## InAl2BiSb2 (indium aluminum bismuth antimonide) [I-4m2, no. 119]
r2SCAN+rVV10, Reuss's bound at 300 K results
r2SCAN Reuss-averaged bulk modulus at room temperature: 48.8 GPa

## Ti-Ru compound Ti4Ru3 [I4/mmm, no. 139], start: r²SCAN
G0W0@r2SCAN results
G0W0 electron lifetime at 2 eV: 9.5 fs
G0W0 electron inelastic mean free path at 2 eV: 2.1 nm
G0W0 hole lifetime at 2 eV: 11.2 fs
inelastic mean free path (IMFP) of 2 eV holes from G₀W₀: 3.5 nm
G0W0 electron inelastic mean free path at 5 eV: 0.9 nm

## SrLaMgTaO6 [Pc, no. 7]
HSE06 results
E_form: -3.22 eV/atom

## ordered Zr0.5Ti0.5S3 [Pm, no. 6]
vdW-DF-cx results
mean atomic volume: 19.3 Å^3/atom

## BeAs2 (beryllium arsenide) [C2/c, no. 15]
HSE06 results
computed minimum vertical gap between the valence and conduction bands: 1.01 eV
computed SOC-corrected band gap: 0.92 eV

## ordered Ga0.5Al0.5N [Pna2_1, no. 33]
r2SCAN results
maximum directional lattice thermal conductivity at room temperature from the Boltzmann transport equation with r2SCAN: 109.90 W/m·K

## Pt2IrTeSe5 [P2/m]
HSE06 results
computed minimum vertical gap between the valence and conduction bands: 0.68 eV

## SrSmNiO4 [I4mm], double counting: following, bands: r2scan, kelvin: 600
r2SCAN+DMFT at 600 K, paramagnetic, with an assumed rate for phonons results
ρ_DMFT(600 K): 197 μΩ cm

## Ba3Hf2TiS9 [P63/mmc]
r2SCAN results
E_form: -2.04 eV/atom

## ScAlO3 (scandium aluminum oxide) [P6_3/mmc, no. 194], (20-21) surface
r2SCAN results
γ_surf: 1.56 J/m2

## Ru3Ge4As3 [Im-3m, no. 229], (1 1 1) surface
r2SCAN results
work function: 4.62 eV

## NaY2Hf4C2N5 [R-3m]
PBEsol results
mean atomic volume: 12.9 Å^3/atom

## Tl2HgS4 (thallium mercury sulfide) [I-4, no. 82]
r2SCAN+rVV10 results
mean atomic volume: 26.2 Å^3/atom

## Li5Sc2Ti6C3 (lithium scandium titanium carbide) [R-3m, no. 166]
PBEsol results
magnetization M: 0.00 Bohr magnetons per atom

## BeGeN2 [P-4m2, no. 115]
HSE06 results
magnetization M: 0.00 Bohr magnetons per atom

## FeSb2O(O3)F11 [P1, no. 1]
r2SCAN+U+rVV10 results
shear modulus of elasticity: 10 GPa
elastic modulus (E): 24 GPa